According to PBEsol, MnCuF4 (Cmmm) has a volume of 11.8 Å³ per atom.
According to PBEsol, PtIr2Al6 (Pmmm) (+0.5% (001) biaxial strain) has a longest distance from Pt to its first shell of neighbours of 2.819 Å and a strain normal to the (001) plane of -0.244 %.
According to PBEsol, W2Ir3Cu3 (P-4m2) (P = 15 GPa) has a density of states within about 0.2 eV of the Fermi level of 0.866 states/eV per atom.
At the PBE level, zinc silicon nitride (R3m) shows a hole mass (harmonic mean over directions) of 0.528 m_e, a shear modulus (Hill average) of 90.27 GPa, a Young's modulus (Hill average) of 229.6 GPa, an elastic constant C11 of 313.4 GPa and an elastic constant C12 of 109.8 GPa.